Simulation summary

formula	symmetry	case	theory	remark	result
In2MnZnF6	Fm-3m	-1% uniaxial strain along [110]	PBEsol+U	-	highest spin moment of any atom 4.236 μ_B; strain energy 0.318 meV/atom; uniaxial stress (tension positive) -0.610 GPa
Mn₃FeAl₄	P4/mmm	-	RPA@PBEsol	doubtful: it includes the strain energy of another functional's geometry	E_form -0.23 eV/atom